DFT results

Y₁₀Sn₃Sb₃ (space group P6̄2m), (101̄2) surface plane by DFT-r2SCAN -> surface energy σ 1.0 J/m2